Calculated properties

- threefold-coordinated Si with two C and one O neighbours near the SiO₂/3C-SiC(001) interface, 0.7 Å into the 3C-SiC from interface 1: HISS (remark: one site in one model; one charge is only metastable; the same calculation in HSE06 failed its lab check) transition level above valence band of 3C-SiC (0/-1) 3.37 eV